Computed values

InGaZnO4 (amorphous, low density, 5.53 g/cm³), In atom (bonded to 4 O at 2.03 to 2.08 Å), defect-free quenched configuration #6 / r2SCAN with semicore states (remark: such values missed their lab check, which had only other elements; a learned potential made the glass) / C_Q (e²qQ/h) of ¹¹⁵In -199 MHz